Computed values

Compound, Space group, System, Theory, Remark, Result
Ge5Si, Imm2, "silicon-site boron, doped with 11.1% boron", GFN1-xTB (tight binding), -, calculated gap between filled and empty levels 0.000 eV
germanous oxide, P4/nmm, "neutral vacant oxygen site, 32-atom simulation cell, Ge-rich chemical potentials", optB88-vdW, doubtful: the cell's symmetry or starting geometry may have kept it from a lower structure, formation energy 1.64 eV
MgHg3ZnTe5(100), Imm2, 4.5 Å thick, r2SCAN, -, electron affinity 3.57 eV
TaNbAsP(100), Imm2, 6.7 Å thick, PBE, -, density of states within about 0.2 eV of the Fermi level 0.653 states/eV per atom
Ni4InSb, P-6m2, -, PBE, -, lattice constant a 4.300 Å; lattice constant c 5.281 Å
titanium monosilicide(010), Cmmm, 8.3 Å thick, revPBE, -, work function 3.18 eV
Si3C5, P-43m, -, PBEsol, -, volume 9.1 Å³/atom
Hf3ZrSe5Te3, Pm, "selenium-site phosphorus (site 2 of 5), 1-in-10 replacement", PBE+D3(BJ), -, calculated gap between filled and empty levels 0.000 eV
molybdenum diarsenide(100), C2/m, 11.8 Å thick, r2SCAN, -, surface energy 1.19 J/m2
HfSnSi2O8, I-4m2, "silicon-site indium (site 1 of 2), doped with 25% indium", PBEsol, -, calculated widest gap near the Fermi level 2.418 eV; calculated gap between filled and empty levels 0.000 eV
Re2SiGe(100), P2_1, 14.6 Å thick, PBE, -, mean distance to the nearest neighbour 2.472 Å; distance between the film's outermost nuclei 13.64 Å; shortest distance between two atoms 2.413 Å
silicon(IV) oxide, C2, "neutral vacant oxygen site (site 4 of 5), 24-atom simulation cell, O-rich chemical potentials", SevenNet-l3i5 (machine-learned potential), -, formation energy 5.75 eV